compound; symmetry; case; method; remark; result
α-Al2O3; R-3c; Pt on Al's site, charge +1, no free-carrier scattering, averaged over directions; PBEsol (partly with r2SCAN force constants) + T-matrix and Boltzmann transport; "the same calculation in r2SCAN missed its lab check on dopants that give free carriers; the defect's scattering is probably a little low"; "number density of defects degrading the 300 K lattice thermal conductivity by 10% 1.5e+19 cm⁻³; number density of defects degrading the 300 K lattice thermal conductivity by 50% 2.5e+20 cm⁻³"
4H-SiC (000-1) surface with the remaining sites H-covered; -; "reaction C2H2(g) → C2H2* (addition to dangling bonds; one C atom bonds to the bare site) at a bare C atom, neighbouring C atom carrying H, lateral cell area 0.98 nm²"; transition-state theory on rev-vdW-DF2//r2SCAN+rVV10; r2SCAN+rVV10 missed its lab check on barriers; "log10 of the rate in s⁻¹ per unoccupied site for gas-phase reactant at 1 Torr crossing the barrier at 1100 °C 3.9; log10 of the rate in s⁻¹ per unoccupied site for gas-phase reactant at 1 Torr crossing the barrier at 1350 °C 4.0; log10 of the rate in s⁻¹ per unoccupied site for gas-phase reactant at 1 Torr crossing the barrier at 1600 °C 4.0"
a Ga dangling bond (backed by three N) near the interface of Si3N4 on the polar faces of Al0.25Ga0.75N; -; 0.6 Å into the Al0.25Ga0.75N from interface 1, the metal face, (0001), of Al0.25Ga0.75N against Si3N4, total charge 0, reaction: Ga-H + HF → Ga-F + H2; r2SCAN+rVV10; "one path at one site in one model; the bonds that change differ from those named; the start was held apart, and is no minimum; not checked against measurements"; energy of the reaction's starting structure, taking the isolated uncharged passivated site plus HF in vacuum as zero 1.67 eV
In-Ga-Zn oxide (amorphous, 3:1:2 metal atomic ratio); -; "O atom (bonded to 1 In, 2 Ga and 1 Zn; 3.18 Å from the defect) at an O vacancy holding one H (charge +1; as H on metal; the missing O was bonded to 2 In, 1 Ga and 1 Zn; nearest metals Zn at 1.8 Å, In at 2.0 Å, In at 2.1 Å, Ga at 2.8 Å and Ga at 3.5 Å)"; HSE06 on r2SCAN geometries; "such values missed their lab check; a learned potential made the glass; the sign means little, as η is near 1"; ¹⁷O QCC (C_Q) 3.92 MHz
gas-phase dissociative ionization e⁻ + Pd(allyl)(OH) → Pd(allyl) + OH⁺ + 2 e⁻; -; -; r2SCAN-D4//ωB97X-D3(BJ); not checked against measurements; thermodynamic threshold energy at 0 K 16.58 eV
PF3 surface species on a CoSi2(111) slab with silicon termination; -; -; rev-vdW-DF2; this method missed its lab check; "adsorption energy E_ads (negative = bound) -1.23 eV; ΔE_f (vs. HF(g), PH3(g), H2(g)) -2.63 eV"
the reaction CH4* → CH3* + H* on Rh(211); -; -; rev-vdW-DF2; -; "d_TS(C-H), breaking bond 1.56 Å; ν_imag of the transition state (magnitude, slab frozen) 772 cm⁻¹; Q_ads^TS (Bader, net) -0.05 e; zero-point energy correction to the forward activation energy -0.13 eV"
Σ21 (541)[-111] symmetric tilt grain boundary in CsCl-type IrAl; -; -; r²SCAN; not checked against measurements; ideal work of separation 3.10 J/m²